First-principles data

Experiment gives CaO (phase not stated) an electron mass of 0.68 m_e (700 to 800 K, polaron, Hall mobility).
Q: What does a calculation of effective masses (r2SCAN on HSE06's structure, without spin-orbit coupling) give for rock-salt CaO in Fm-3m?
A: The averaged hole mass from the r2SCAN meta-GGA is 1.42 mₑ, the electron density-of-states effective mass is 1.34 mₑ, the effective electron mass mn* in the direction of lowest mass is 0.57 mₑ, the maximum directional electron effective mass is 0.57 mₑ, the interband spacing to the next-higher band at the electron band edge is 4.61 eV and the m*_DOS,h is 3.45 mₑ.

Task: estimate the r²SCAN result for ThB2C2 in I4/mcm.
Answer: calculated energy band gap 0.00 eV